First-principles data

Compound, Symmetry, Case, Method, Density of states within about 0.2 eV of the Fermi energy [states/eV per atom]
(110)-oriented Au₄PtY₅ surface, P4/mmm, 10.0 Å thick layer, PBEsol, 0.797
(100)-oriented InPd₃ surface, Pmmn, 4.6 Å thick layer, HSE06, 0.373
ZrSeTe, P63mc, "sheet, 2 layers", LDA, 0.243
(110)-oriented Sn₅Te₆ surface, C2/m, 18.6 Å thick layer, PBEsol, 0.539